Nb₄VC₅ (space group C2/m) was studied in DFT-r2SCAN, where its minimum nearest-neighbour distance equals 2.152 angstrom.

Within DFT-PBEsol, RuCo₂Ni₂ (space group C2/m) is found to have a minimum nearest-neighbour distance of 2.438 angstrom.

MgCd₃S₃Se (space group Cm) was studied in DFT-HSE06, where its minimum nearest-neighbour distance equals 2.473 angstrom.

Within DFT-r2SCAN, TaPt₅ (space group C2/m) is found to have a minimum nearest-neighbour distance of 2.725 angstrom.

Within DFT-r2SCAN, CaPdGe (space group P2₁/c) is found to have a minimum nearest-neighbour distance of 2.449 angstrom.

SrMn₂F₆ (space group C2/m) was studied in DFT-HSE06 (remark: not the ground state), where its minimum nearest-neighbour distance equals 2.052 angstrom.

BaCaCuO₃ (space group C2/m) was studied in DFT-r2SCAN, where its minimum nearest-neighbour distance equals 1.919 angstrom.

Sr₃Pd₂Sn₃ (space group C2/m) was studied in DFT-PBEsol, where its minimum nearest-neighbour distance equals 2.662 angstrom.

Sc4AsTe4 (space group C2/m) was studied in DFT-r2SCAN, where its minimum nearest-neighbour distance equals 2.752 angstrom.

LiInSi₂O₆ clinopyroxene was studied in DFT-r2SCAN, where its minimum nearest-neighbour distance equals 1.598 angstrom.

Within DFT-PBEsol, FeAs₄ (space group C2/m) is found to have a minimum nearest-neighbour distance of 2.289 angstrom.

Within DFT-HSE06, K2Li2HfSe4 (space group C2/m) is found to have a minimum nearest-neighbour distance of 2.465 angstrom.

Ag₂Cu₂TeO₆ (space group C2/m) was studied in DFT-r2SCAN (remark: not the ground state), where its minimum nearest-neighbour distance equals 1.942 angstrom.

LaCoC2 (space group Cc) was studied in DFT-r2SCAN, where its minimum nearest-neighbour distance equals 1.363 angstrom.

Zn₂ZrF₈ (space group C2/m) was studied in DFT-HSE06, where its minimum nearest-neighbour distance equals 1.974 angstrom.

Within DFT-PBEsol, CoCrP₂ (space group P2₁/m) is found to have a minimum nearest-neighbour distance of 2.228 angstrom.

Within DFT-PBEsol, Cr₂ZrS₄ (space group C2/m) is found to have a minimum nearest-neighbour distance of 2.336 angstrom.

V₈Mo₃ (space group C2/m) was studied in DFT-r2SCAN, where its minimum nearest-neighbour distance equals 2.504 angstrom.

Rh₂Pt₅ (space group C2/m) was studied in DFT-r2SCAN, where its minimum nearest-neighbour distance equals 2.723 angstrom.

Hf3ZnGa3 (space group C2/m) was studied in DFT-r2SCAN, where its minimum nearest-neighbour distance equals 2.415 angstrom.

Within DFT-HSE06, Sc₂Te₃ (space group C2/m) is found to have a minimum nearest-neighbour distance of 2.907 angstrom.

Sr2In2Al (space group C2/m) was studied in DFT-r2SCAN, where its minimum nearest-neighbour distance equals 2.842 angstrom.

MgBe₂Te₃ (space group Cc) was studied in DFT-HSE06, where its minimum nearest-neighbour distance equals 2.432 angstrom.

Within DFT-r2SCAN, Hf₃WC₄ (space group C2/m) is found to have a minimum nearest-neighbour distance of 2.220 angstrom.

Rb₂CdZn₂S₄ (space group C2/m) was studied in DFT-HSE06, where its minimum nearest-neighbour distance equals 2.311 angstrom.

Within DFT-PBEsol, MgV₂Se₄ (space group C2/m) is found to have a minimum nearest-neighbour distance of 2.441 angstrom.

SrTeF₆ (space group C2/m) was studied in DFT-HSE06, where its minimum nearest-neighbour distance equals 2.071 angstrom.

CaMg₂Zn₉ (space group C2/m) was studied in DFT-r2SCAN, where its minimum nearest-neighbour distance equals 2.554 angstrom.

ZrTa₂C₃ (space group C2/c) was studied in DFT-r2SCAN, where its minimum nearest-neighbour distance equals 2.221 angstrom.

CaPtSi (space group P2₁/c) was studied in DFT-r2SCAN, where its minimum nearest-neighbour distance equals 2.356 angstrom.

Within DFT-HSE06, Bi₂InS₄I (space group C2/m) is found to have a minimum nearest-neighbour distance of 2.542 angstrom.

Pb3S2Te (space group C2/c) was studied in DFT-r2SCAN, where its minimum nearest-neighbour distance equals 2.902 angstrom.